SiBr3CH3(a) → SiBr3(a) + CH3(a) on the molybdenum (110) surface
functional: rev-vdW-DF2
remark: not checked against measurements
reaction energy (each species adsorbed separately): -0.92 eV

TiZrPb2O6 in R3m, Ru dopant on a Ti site
functional: DD-RSH-CAM
zero phonon line (hole capture at charge -1): 2.22 eV
relaxation energy (hole capture at charge -1): 0.84 eV
mean phonon energy (hole capture at charge -1): 77 meV
classical barrier to nonradiative capture (hole capture at charge -1): 0.57 eV
emission peak if radiative (hole capture at charge -1): 1.38 eV
emission width at 300 K (hole capture at charge -1): 0.63 eV